DFT results

1. CF4 (I-43m): r²SCAN+rVV10 formation energy -2.03 eV atom⁻¹
2. orthorhombic CuMg$_2$AlS$_4$ (Pmn2$_1$): r2SCAN high-frequency dielectric constant ε$_∞$ (r2SCAN) 4.71
3. KB3S5 (P1), gap: G0W0, wavelength: 589, thickness: 500: r²SCAN+rVV10 with independent particles and G0W0's gap, at long wavelengths static refractive index in the independent-particle approximation 2.03, Δn(ω→0) in the IPA 0.276
4. monoclinic Ca$_5$Si$_2$N$_6$ (C2/m): HSE06 theoretical band-gap energy 3.72 eV
5. cubic Cs$_3$RbSiTe$_4$ (P-43n), NM calculation: r²SCAN+rVV10 B$_0$ 14 GPa
6. trigonal TiTeS (P3m1): r²SCAN+rVV10 B$_0$ 33 GPa
7. orthorhombic Sr$_7$Sn$_3$O$_2$ (Cmmm): r2SCAN net magnetization 0.00 μB/atom
8. monoclinic Ag$_3$ZrTeI$_5$ (Cm): r²SCAN+rVV10 rigidity modulus 5 GPa, Young's modulus E 13 GPa